DFT results

Crystal	Symmetry	Case	Method	Result
TiAuIn2	P4/mmm	Zn substituting for In, 1 in 16	r²SCAN	a-axis lattice constant 4.296 angstrom; lattice parameter c 4.098 angstrom; average nearest-neighbor distance at the 12-coordinate dopant site 2.934 angstrom; per-atom volume change ΔV/V_0 -1.159 %
CaGe2MnRu	I-4m2, tetragonal	cadmium replacing calcium, 1/5 substitution	r²SCAN	a-axis lattice constant 4.046 angstrom; lattice parameter c 10.83 angstrom; average nearest-neighbor distance at the 16-coordinate dopant site 3.254 angstrom; per-atom volume change ΔV/V_0 -0.983 %
In2Ga2AlN5	Cm	As substituting for N (next to 2 Ga and 2 In), 1 in 25	HSE06	a-axis lattice constant 11.04 angstrom; lattice constant b 3.313 angstrom; lattice parameter c 8.168 angstrom; average nearest-neighbor distance at the 4-coordinate dopant site 2.360 angstrom; per-atom volume change ΔV/V_0 2.743 %
AsGa4InP4	Cm, monoclinic	tin replacing gallium (site 3 of 4), 1/12 substitution	r²SCAN	a-axis lattice constant 13.13 angstrom; lattice constant b 3.998 angstrom; lattice parameter c 9.712 angstrom; average nearest-neighbor distance at the 4-coordinate dopant site 2.563 angstrom; per-atom volume change ΔV/V_0 2.292 %